Computed values

InSb (space group F-43m), intrinsic stacking fault on (111), under 3% compressive strain along the plane's normal, counting the work against that constant stress, repeated every 51 Å | TASK on r²SCAN geometries (remark: not checked against measurements; a shift away from the gap comes only from the repetition) | calculated band gap reduction -0.009 eV | ΔE_VBM (E_VBM minus that of the perfect crystal) -0.003 eV | CBM shift relative to the perfect crystal 0.007 eV
C (space group Fd3̄m), coherent twin interface on the (111) plane, periodic images 35 Å apart | HSE06 on r²SCAN geometries (remark: not checked against measurements; a shift away from the gap comes only from the repetition) | calculated band gap reduction -0.032 eV | ΔE_VBM (E_VBM minus that of the perfect crystal) 0.019 eV | CBM shift relative to the perfect crystal 0.051 eV
BAs (space group F4̄3m), intrinsic-type stacking fault on the (111) plane, normal strain of +3% across the plane (positive = tensile), σ_⊥ held at the resulting value and its work included, one per 48 Å in a periodic cell | TASK on r²SCAN geometries (remark: not checked against measurements; a shift away from the gap comes only from the repetition) | calculated band gap reduction 0.002 eV | ΔE_VBM (E_VBM minus that of the perfect crystal) 0.040 eV | CBM shift relative to the perfect crystal 0.038 eV
BeSe (space group F4̄3m), three-layer (111) twin lamella, both faces combined, in a supercell with a 54 Å repeat | HSE06 on r²SCAN geometries (remark: not checked against measurements; a shift away from the gap comes only from the repetition) | calculated band gap reduction -0.028 eV | ΔE_VBM (E_VBM minus that of the perfect crystal) 0.014 eV | CBM shift relative to the perfect crystal 0.043 eV